First-principles data

Task: estimate the optB88-vdW result for orthorhombic Ga<sub>2</sub>IrSc in #63 (under 4.5 GPa).
Answer: density of states within about 0.2 eV of the Fermi energy 0.602 states/eV per atom

Q: What does HSE03 give for orthorhombic W<sub>2</sub>Nb<sub>2</sub>CN<sub>3</sub> in #25?
A: The density of states within about 0.2 eV of the Fermi energy is 0.252 states/eV per atom.

Task: estimate the BLYP result for tetragonal Ru<sub>2</sub>LaGeP in #107.
Answer: density of states within about 0.2 eV of the Fermi energy 0.452 states/eV per atom

Task: estimate the DFT-PBEsol result for tetragonal Ag<sub>3</sub>Ti<sub>2</sub>Hf in #123 (in the unit cell of HfTi<sub>2</sub>Zn<sub>3</sub>).
Answer: density of states within about 0.2 eV of the Fermi energy 1.131 states/eV per atom, spin polarisation near the Fermi level 10.46 % and largest single-site spin moment (m<sub>max</sub>) 0.609 Bohr magnetons

Q: What does PBEsol+D3(BJ) give for SnSTe in P63mc?
A: The density of states within about 0.2 eV of the Fermi energy is 0.301 states/eV per atom.

Q: What does rVV10 give for Hf2C in P-31m?
A: The density of states within about 0.2 eV of the Fermi energy is 0.867 states/eV per atom.

Task: estimate the HSE03 result for tetragonal CuPt<sub>3</sub> in #139.
Answer: density of states within about 0.2 eV of the Fermi energy 0.998 states/eV per atom and mean Fermi speed 3.124 10⁵ m/s

Q: What does DFT (r2SCAN) give for orthorhombic Al<sub>2</sub>CdBaSi in #44?
A: The density of states within about 0.2 eV of the Fermi energy is 0.231 states/eV per atom.

Task: estimate the hybrid DFT (HSE06) result for orthorhombic NbTi<sub>2</sub> in #63 (remark: doubtful: the k-mesh, or the interpolation on it, may be too coarse).
Answer: density of states within about 0.2 eV of the Fermi energy 0.810 states/eV per atom

Task: estimate the DFT-PBEsol result for Pd4S in P-421c (+1.2% uniaxial strain along [100]).
Answer: density of states within about 0.2 eV of the Fermi energy 0.517 states/eV per atom, strain energy per atom 1.042 meV atom⁻¹ and uniaxial tensile stress (negative in compression) 1.903 GPa

Q: What does optB88-vdW+U give for tetragonal CoLuSi in #129?
A: The density of states within about 0.2 eV of the Fermi energy is 0.832 states/eV per atom.

Task: estimate the DFT (LDA) result for Hf2Zr2O in P-3m1.
Answer: density of states within about 0.2 eV of the Fermi energy 0.838 states/eV per atom

Q: What does hybrid DFT (HSE06) give for Au3In in Pm-3m?
A: The density of states within about 0.2 eV of the Fermi energy is 0.262 states/eV per atom and the mean Fermi speed is 14.52 10⁵ m/s.

Q: What does PBEsol+SOC give for PdCoIn2 in Fm-3m?
A: The density of states within about 0.2 eV of the Fermi energy is 0.679 states/eV per atom, the largest single-site spin moment (m<sub>max</sub>) is 0.873 Bohr magnetons and the largest orbital moment magnitude on any atom is 0.095 Bohr magnetons.

Q: What does optPBE-vdW give for rhombohedral IrMn<sub>3</sub>Hf<sub>2</sub> in #166 ((11-20) in-plane biaxial strain of -2%) (remark: not the ground state)?
A: The density of states within about 0.2 eV of the Fermi energy is 1.004 states/eV per atom, the spin polarisation near the Fermi level is 14.92 % and the largest single-site spin moment (m<sub>max</sub>) is 1.615 Bohr magnetons.

Task: estimate the r2SCAN-L result for tetragonal Mo<sub>5</sub>Hf in #123.
Answer: density of states within about 0.2 eV of the Fermi energy 0.533 states/eV per atom

Q: What does WC give for tetragonal In<sub>3</sub>Pd<sub>2</sub>Au in #123?
A: The density of states within about 0.2 eV of the Fermi energy is 0.308 states/eV per atom.

Task: estimate the DFT-PBEsol result for orthorhombic VTa<sub>2</sub>B<sub>4</sub> in #71.
Answer: density of states within about 0.2 eV of the Fermi energy 0.356 states/eV per atom, Hill shear modulus 220.4 GPa, Young's modulus (Voigt–Reuss–Hill average) 530.2 GPa, ν<sub>VRH</sub> 0.203, polycrystalline longitudinal sound velocity 7.281 km s⁻¹ and polycrystalline transverse sound velocity 4.445 km s⁻¹

Task: estimate the BEEF-vdW result for Ca2Cu3Ga in Cm.
Answer: density of states within about 0.2 eV of the Fermi energy 0.568 states/eV per atom

Task: estimate the AM05 result for tetragonal RhZrTi<sub>4</sub> in #123 (in the unit cell of Hf<sub>4</sub>ZrRh).
Answer: density of states within about 0.2 eV of the Fermi energy 1.298 states/eV per atom

Task: estimate the HSE06+D3(BJ) result for tetragonal Zr<sub>2</sub>SiAsTe<sub>2</sub> in #115 ((001) in-plane biaxial strain of +0.75%).
Answer: density of states within about 0.2 eV of the Fermi energy 0.207 states/eV per atom, strain energy per atom 1.349 meV atom⁻¹ and average in-plane stress (σ<sub>xx</sub> + σ<sub>yy</sub>)/2 (tensile > 0) 1.018 GPa

Q: What does HISS give for orthorhombic GaTiSi in #63 ((001) in-plane biaxial strain of -1.2%)?
A: The density of states within about 0.2 eV of the Fermi energy is 0.300 states/eV per atom, the strain energy per atom is 3.788 meV atom⁻¹ and the average in-plane stress (σ<sub>xx</sub> + σ<sub>yy</sub>)/2 (tensile > 0) is -3.543 GPa.

Task: estimate the BLYP result for tetragonal IrGe in #129.
Answer: density of states within about 0.2 eV of the Fermi energy 0.801 states/eV per atom and mean Fermi speed 4.214 10⁵ m/s

Task: estimate the rMS-RPBEl result for MoAu in Pmmn (on the lattice of TaAu).
Answer: density of states within about 0.2 eV of the Fermi energy 0.762 states/eV per atom

Q: What does DFT (r2SCAN) give for trigonal TiTaSiC<sub>3</sub> in #156?
A: The density of states within about 0.2 eV of the Fermi energy is 0.476 states/eV per atom.

Task: estimate the DFT (r2SCAN) result for orthorhombic Al<sub>3</sub>GaSc<sub>2</sub> in #25.
Answer: density of states within about 0.2 eV of the Fermi energy 0.356 states/eV per atom, unscreened plasma energy averaged over polarisation directions 4.651 eV and directionally averaged resistivity–mean free path product 15.56 10⁻¹⁶ Ω m²

Task: estimate the DFT (LDA) result for tetragonal CuRu<sub>4</sub>MoNb<sub>2</sub> in #123 (in the unit cell of Nb<sub>2</sub>MoRu<sub>4</sub>Ag).
Answer: density of states within about 0.2 eV of the Fermi energy 0.853 states/eV per atom

Q: What does vdW-DF2 give for orthorhombic AuTiZr in #74?
A: The density of states within about 0.2 eV of the Fermi energy is 1.396 states/eV per atom.

Task: estimate the rev-vdW-DF2 result for tetragonal CdCaSe<sub>2</sub> in #123 (in the unit cell of CaMgSe<sub>2</sub>).
Answer: density of states within about 0.2 eV of the Fermi energy 0.151 states/eV per atom and mean Fermi speed 3.369 10⁵ m/s

Task: estimate the WC result for rhombohedral W<sub>4</sub>Ti in #166.
Answer: density of states within about 0.2 eV of the Fermi energy 0.443 states/eV per atom

Q: What does DFT (LDA) give for tetragonal CuLa<sub>2</sub>Ca in #99?
A: The density of states within about 0.2 eV of the Fermi energy is 1.165 states/eV per atom and the mean Fermi speed is 2.667 10⁵ m/s.

Task: estimate the DFT-PBEsol result for hexagonal Mn<sub>2</sub>N (dimanganese nitride) in #194.
Answer: density of states within about 0.2 eV of the Fermi energy 0.858 states/eV per atom